Calculated properties

* CaBiO3 (space group #62): r2SCAN meta-GGA interband ε2 (0.5 eV) 5.2, interband ε2 (0.75 eV) 7.3, interband ε2 (1 eV) 7.1, interband ε2 (1.25 eV) 3.6, interband ε2 (1.5 eV) 1.8, interband ε2 (2 eV) 3.0
* MoPt2-type VNi2: r2SCAN meta-GGA interband ε2 (3 eV) 21, interband ε2 (5 eV) 8.0
* ZrNi2Ga3 (space group #191): r2SCAN meta-GGA interband ε2 (3 eV) 16, interband ε2 (5 eV) 12
* CaCu5-type SrCu5 (space group P6/mmm): r2SCAN meta-GGA interband ε2 (0.5 eV) 75, interband ε2 (0.75 eV) 34, interband ε2 (1 eV) 25, interband ε2 (1.25 eV) 20, interband ε2 (1.5 eV) 13, interband ε2 (2 eV) 9.8
* Y8NTe4Se3 (space group #166): r²SCAN+rVV10 interband ε2 (3 eV) 4.9, interband ε2 (5 eV) 8.2
* CoNi2 (space group Immm): r2SCAN meta-GGA interband ε2 (3 eV) 13, interband ε2 (5 eV) 3.9
* Hf2Pt4Zn3 (space group C2/m): r2SCAN meta-GGA interband ε2 (3 eV) 16, interband ε2 (5 eV) 10
* Au5AlBi (space group #123): r2SCAN meta-GGA interband ε2 (0.5 eV) 122, interband ε2 (0.75 eV) 84, interband ε2 (1 eV) 60, interband ε2 (1.25 eV) 30, interband ε2 (1.5 eV) 21, interband ε2 (2 eV) 12
* Heusler Co2MnSi (space group Fm-3m): r2SCAN meta-GGA interband ε2 (3 eV) 26, interband ε2 (5 eV) 9.0
* La3Cu2Al3 (space group Cmcm): r2SCAN meta-GGA interband ε2 (0.5 eV) 64, interband ε2 (0.75 eV) 47, interband ε2 (1 eV) 42, interband ε2 (1.25 eV) 35, interband ε2 (1.5 eV) 28, interband ε2 (2 eV) 23
* Ag5Au6In (space group #71): r2SCAN meta-GGA interband ε2 (0.5 eV) 52, interband ε2 (0.75 eV) 25, interband ε2 (1 eV) 11, interband ε2 (1.25 eV) 6.9, interband ε2 (1.5 eV) 4.3, interband ε2 (2 eV) 3.7
* Ti6CP2 (space group #189): r2SCAN meta-GGA interband ε2 (3 eV) 12, interband ε2 (5 eV) 7.8
* La5Te5S (space group #12): r²SCAN+rVV10 interband ε2 (0.5 eV) 11, interband ε2 (0.75 eV) 14, interband ε2 (1 eV) 6.8, interband ε2 (1.25 eV) 3.0, interband ε2 (1.5 eV) 1.8, interband ε2 (2 eV) 2.4
* NbW (space group #227): r2SCAN meta-GGA interband ε2 (3 eV) 21, interband ε2 (5 eV) 23
* NaHgIn (space group #187): r2SCAN meta-GGA interband ε2 (0.5 eV) 9.8, interband ε2 (0.75 eV) 8.8, interband ε2 (1 eV) 7.5, interband ε2 (1.25 eV) 15, interband ε2 (1.5 eV) 25, interband ε2 (2 eV) 34
* TiCu2Zn3 (space group #123): r2SCAN meta-GGA interband ε2 (0.5 eV) 105, interband ε2 (0.75 eV) 50, interband ε2 (1 eV) 33, interband ε2 (1.25 eV) 22, interband ε2 (1.5 eV) 16, interband ε2 (2 eV) 13